Formula	Symmetry	System	Method	Remark	Result
NbRhNi4	F-43m	Hf substituting for Nb, 1 in 4	DFT-PBEsol	-	electronic density of states near the Fermi level (within about 0.4 eV) 1.232 states/eV per atom
MoW₄Ta₂	Cm, no. 8	-	OFR2	-	electronic density of states near the Fermi level (within about 0.4 eV) 0.444 states/eV per atom
Zr2PtGe2	P4/mbm	neutral Pt vacancy, 30-atom cell, from the pure elements	optB88-vdW	doubtful: it includes the strain energy of another functional's geometry	E_f 2.00 eV
Zr₃Hf₂S₇Se₃	Cm, no. 8	atomically thin sheet, thickness of 2 layers	HSE06+D3	-	electron affinity 5.01 eV
BiLaCa₂O₆	R3̄, no. 148	(112̄0) surface, slab thickness = 9.0 Å	r2SCAN+D3(BJ)-ATM	-	electron affinity 3.74 eV
TiSiO4	P-421m	-	TM	doubtful: it includes the strain energy of another functional's geometry	formation energy per atom -2.90 eV/atom
IrAsTe	Pca2₁, no. 29	-	DFT-PBEsol	without LO-TO splitting	highest-frequency Γ mode without LO–TO splitting 257 1/cm
Al₅In₂GeSb₆	P1, no. 1	well-separated dopants	vdW-DF2	doubtful: it includes the strain energy of another functional's geometry	pair interaction energy E_int (negative values indicate attraction) 0.118 eV